Computed values

* amorphous Al2O3 surface with 7.2 OH groups per nm², band of the bend of OH bonded to Al (one mode per cell) at the reacting site before the step O-H* + SiMe3(NMe2) → O-SiMe3* + HNMe2, 1.1 nm² per periodic cell: rev-vdW-DF2 (remark: such values missed their lab check in r2SCAN+rVV10; one small patch, and a learned potential made the glass) harmonic vibrational wavenumber ν̃ 670 cm-1